Computed values

formula & space group & system & theory & remark & result \\
\hline
4H-germanium & P63/mmc & Re_{Ge} center (site 2 of 2), on 1 of 32 sublattice sites & optB86b-vdW & doubtful: the moment doesn't fit the electron count, so bands are partly filled on this k-mesh & calculated ε(lowest unoccupied) − ε(highest occupied) 0.000 eV \\
tetragonal Al2Ni2Y & I4/mmm & - & PBEsol & - & bulk modulus K 119 GPa \\
Sn2Ge3Si7 & Cm & Ga substituting for Ge (next to 2 Ge and 2 Si), 1 in 9 & r2SCAN & - & a 13.32 angstrom; lattice constant b 4.004 angstrom; lattice constant c 11.44 angstrom; average bond length at the dopant site (4 nearest neighbors) 2.423 angstrom; relative change in volume per atom -0.042 % \\
tetragonal cobalt digermanide & I4/mcm & (101) slab, 3.8 Å thick layer & r2SCAN & - & surface energy γ 1.00 J/m^2 \\
orthorhombic AlFeN2V6 & Amm2 & - & r2SCAN & - & longitudinal sound speed in the polycrystalline material 7.456 km/s; transverse elastic wave velocity in the polycrystal 3.719 km/s; θ_D from the mean sound velocity 552.2 K \\
orthorhombic Ba2O6RuTa & Cmmm & - & r2SCAN & - & N(E) within ~0.4 eV of E_F 0.154 states/eV per atom; electron spin polarization in an energy window around E_F -48.46 %; highest spin moment of any atom 0.652 Bohr magnetons \\
monoclinic Nb3Rh7 & C2/m & (100) slab, 13.7 Å thick layer & LDA & - & electron work function 4.36 eV \\
InGa3Al2As6 & C2 & (100) surface, 12.1 Å film & HISS+SOC & - & calculated direct band gap 1.808 eV \\